{"compound": "cubic caesium niobate", "method": "derived from perturbation theory for the dielectric response (r2SCAN)", "maximum principal-axis Born charge Z* for Nb [e]": 9.72, "maximum refractive index n over all polarization directions": 2.59}